DFT results

Formula & Space group & Case & Method & Result \\
\hline
HfSeTe & - & two-dimensional (2D) nanosheet & DFT (r2SCAN) & E$_{vac}$ − E$_{VBM}$ 5.01 eV \\
CsRbBr2F12 & R-3m & - & PET-MAD-S 1.6 (machine-learned potential) & incompressibility 17 GPa \\